Ca2ScMoO6 [C2/m] was studied in GGA-PBEsol, where its formation energy equals -2.9 eV per atom.
Within GGA-PBEsol, the iron manganese silicide Fe₅MnSi₂ [#115] is found to have a formation energy of -0.4 eV per atom.